Hf4Bi5Sb3 (#42) was studied in r2SCAN, where its average nearest-neighbor distance around Bi (CN = 5) equals 3.095 Å.
Hf4Bi3Sb5 (#42) was studied in r2SCAN, where its average nearest-neighbor distance around Bi (CN = 5) equals 3.078 Å.